Calculated properties

Crystal  Space group  Case  Method  Remark  Result
tetragonal Pt2Cu5Ni  I4/mmm, #139  +2% biaxial strain in (100), no Poisson relaxation  PET-OMAD-S (machine-learned potential)  without LO-TO splitting  top optical phonon 237 cm⁻¹
tetragonal Nb3Mo2Co  P4/mmm, #123  -  HSE06  -  volume 15.7 Å³ per atom
orthorhombic Ba2Zn2GePb  Amm2, #38  -  HSE06  -  volume 30.7 Å³ per atom
purple plague (AuAl2)  -  (111)-plane biaxial strain: -0.5%  r2SCAN  -  lowest optical phonon at the zone centre (negative if imaginary) 231.4 cm⁻¹
rhombohedral SnSi3  R3m, #160  (0001)-plane biaxial strain: -1.6%  B1WC  -  computed smallest direct gap 1.303 eV
tetragonal Pb4CdTe5  I4/mmm, #139  -  GFN1-xTB (tight binding)  -  shear modulus (Hill average) 32.83 GPa; Young's modulus (Hill average) 86.65 GPa; elastic constant C11 137.2 GPa; elastic constant C12 115.0 GPa; elastic constant C13 17.86 GPa; elastic constant C33 156.8 GPa
tetragonal YAu2Si2  I4/mmm, #139  at the lattice parameters of YFe2Si2  LDA  -  lowest optical phonon at the zone centre (negative if imaginary) 106.9 cm⁻¹
NiPt2Au9  C2/m  +3% biaxial strain in the (001) plane, other dimensions held  PET-OMat-S (machine-learned potential)  without LO-TO splitting  top optical phonon 154 cm⁻¹